Calculated properties

When SnSi7C8 (R3m, rhombohedral) (biaxial ε_∥ = +3%, (0001) plane) is calculated with DFT-PBE, the m_e* is 0.42 mₑ.
We ran GFN1-xTB (tight binding) on GeSi7C8 (P3m1, trigonal) and found that its m_e* is 0.60 mₑ.